We ran SevenNet-0 (machine-learned potential) on RbTlSc₂Se₄ (#187) and found that its lowest optical phonon at the zone centre (negative if imaginary) is 32.17 cm⁻¹.